{"compound": "4H-SiC:Al,Ge ([Al] = 10^18.8 cm⁻³, [Ge] = 10^19.8 cm⁻³, growth temperature 2200 °C, anion share 1)", "method": "VASP (PBEsol with hybrid band edges)", "remark": "in holes, at the solubility limit", "log10 of the doping limit per cm³": 18.09}
{"compound": "(Be, N) co-doped GaAs–40% GaP (10^18.7 cm⁻³ Be, 10^18 cm⁻³ N) grown at 600 °C and anion share 0.4", "method": "VASP (PBEsol)", "remark": "in holes, at the solubility limit", "log10 of the doping limit per cm³": 13.36}
{"compound": "boron-doped Si–5% Ge alloy grown at 900 °C with a dopant concentration of 10^18.5 cm⁻³", "method": "VASP (PBEsol with hybrid band edges)", "remark": "in holes, at the solubility limit", "log10 of the doping limit per cm³": 19.35}
{"compound": "crystal of CuAlO2 with magnesium doping of 10^17.6 per cm³, thermally annealed at 550 °C following 1100 °C growth at anion share 1 and copper share 0 under hydrogen at 10^−0.5 bar", "method": "VASP (PBEsol)", "remark": "hydrogen from H2 or its compound with the anion, whichever gives it the lower chemical potential; in holes, at the solubility limit", "log10 of the doping limit per cm³": 20.83}
{"compound": "aluminum-doped 4H-SiC with a doping concentration of 10^18.3 cm⁻³, annealed at 1200 °C after growth at 1700 °C, an anion share of 1 and a hydrogen pressure of 10^−1 bar", "method": "HSE06 defect energies in mass action", "remark": "hydrogen from H2 or its compound with the anion, whichever gives it the lower chemical potential; in holes, at the solubility limit", "log10 of the doping limit per cm³": 18.47}
{"compound": "niobium-doped MoS2 with a dopant concentration of 10^15.3 cm⁻³, annealed at 650 °C after growth at 675 °C, an anion share of 0.6 and a hydrogen partial pressure of 10^−0.5 bar", "method": "VASP (PBEsol with hybrid band edges)", "remark": "hydrogen from H2 or its compound with the anion, whichever gives it the lower chemical potential; in holes, at the solubility limit", "log10 of the doping limit per cm³": 19.23}
{"compound": "1200 °C-grown Si with 10^19.15/cm³ B doping", "method": "VASP (PBEsol with hybrid band edges)", "remark": "in holes, at the solubility limit", "log10 of the doping limit per cm³": 19.95}
{"compound": "GaAs, doped with 10^19.15 cm⁻³ Zn, grown at 950 °C with anion share 0.5", "method": "VASP (PBEsol with hybrid band edges)", "remark": "in holes, at the solubility limit", "log10 of the doping limit per cm³": 20.10}
{"compound": "820 °C-grown Ge with 10^19.8/cm³ Ga doping", "method": "HSE (25% exact exchange in Si, 33% in Ge) defect energies with mass action", "remark": "in holes, at the solubility limit", "log10 of the doping limit per cm³": 20.66}
{"compound": "10^20.6 cm⁻³ Li-doped ZnTe from growth at 1000 °C and anion share 1", "method": "Our DFT code (r2SCAN)", "remark": "in holes, at the solubility limit", "log10 of the doping limit per cm³": 20.51}
{"compound": "WS2, doped with 10^19 cm⁻³ Ta, grown at 900 °C with anion share 0.5", "method": "VASP (PBEsol with hybrid band edges)", "remark": "in holes, at the solubility limit", "log10 of the doping limit per cm³": 19.92}
{"compound": "ZnTe grown at 950 °C with anion share 1, incorporating 20% CdTe and 10^18.9 lithium atoms per cm³", "method": "VASP (PBEsol)", "remark": "in holes, at the solubility limit", "log10 of the doping limit per cm³": 20.12}
{"compound": "10^20.35 cm⁻³ Be-doped BP from growth at 1100 °C and anion share 0.8", "method": "VASP (PBEsol with hybrid band edges)", "remark": "in holes, at the solubility limit", "log10 of the doping limit per cm³": 18.26}
{"compound": "boron-doped Ge–50% Si alloy grown at 900 °C with a dopant concentration of 10^18.7 cm⁻³", "method": "VASP (PBEsol with hybrid band edges)", "remark": "in holes, at the solubility limit", "log10 of the doping limit per cm³": 19.31}
{"compound": "4H-SiC, doped with 10^19.3 cm⁻³ Al, grown at 1900 °C with anion share 1", "method": "Our DFT code (r2SCAN)", "remark": "in holes, at the solubility limit", "log10 of the doping limit per cm³": 20.37}
{"compound": "germanium-doped GaAs with a dopant concentration of 10^17.85 cm⁻³, annealed at 350 °C after growth at 1000 °C, an anion share of 0 and a hydrogen partial pressure of 10^−3.5 bar", "method": "Our DFT code (r2SCAN)", "remark": "in holes, at the solubility limit", "log10 of the doping limit per cm³": 20.43}
{"compound": "WS2 grown at 1100 °C with anion share 0.7, incorporating 20% MoS2 and 10^20.55 tantalum atoms per cm³", "method": "Our DFT code (r2SCAN)", "remark": "in holes, at the solubility limit", "log10 of the doping limit per cm³": 20.83}
{"compound": "10^20 cm⁻³ Nb-doped WSe2 from growth at 1100 °C and anion share 0.65", "method": "VASP (PBEsol with hybrid band edges)", "remark": "in holes, at the solubility limit", "log10 of the doping limit per cm³": 20.86}
{"compound": "GaSb–AlSb alloy (40% AlSb) doped with Ge to 10^19.33 cm⁻³, grown at 700 °C, anion share 0 and a hydrogen partial pressure of 10^−3 bar, with a post-growth anneal at 350 °C", "method": "HSE (33% exact exchange) defect energies in mass action", "remark": "in holes, at the solubility limit", "log10 of the doping limit per cm³": 20.09}
{"compound": "BAs, doped with 10^19.6 cm⁻³ Be, grown at 850 °C with anion share 0.5 and 10^−1 bar of hydrogen, annealed at 700 °C", "method": "Our DFT code (r2SCAN)", "remark": "in holes, at the solubility limit", "log10 of the doping limit per cm³": 19.41}
{"compound": "650 °C-grown Si with 10^20/cm³ Ga doping", "method": "Our DFT code (r2SCAN)", "remark": "in holes, at the solubility limit", "log10 of the doping limit per cm³": 19.54}
{"compound": "Cu2O, doped with 10^18 cm⁻³ N, grown at 700 °C with anion share 1 and 10^0 bar of hydrogen", "method": "Our DFT code (r2SCAN)", "remark": "hydrogen from H2 or its compound with the anion, whichever gives it the lower chemical potential; in holes, at the solubility limit", "log10 of the doping limit per cm³": 19.39}
{"compound": "SnSe, doped with 10^18.68 cm⁻³ Na, grown at 340 °C with anion share 1", "method": "VASP (PBEsol with hybrid band edges)", "remark": "in holes, at the solubility limit", "log10 of the doping limit per cm³": 19.58}
{"compound": "(Cd, Te) co-doped AlAs–20% InAs (10^19.15 cm⁻³ Cd, 10^18.7 cm⁻³ Te) grown at 900 °C and anion share 0.73", "method": "VASP (PBEsol with hybrid band edges)", "remark": "in holes, at the solubility limit", "log10 of the doping limit per cm³": 17.79}